Sr₂AlIrO₆ (strontium aluminum iridium oxide) (Fm3̄m)
functional: r2SCAN
energy of formation: -2.47 eV/atom

NaBi2MnO6 (R3)
functional: r2SCAN+U
energy of formation: -1.53 eV/atom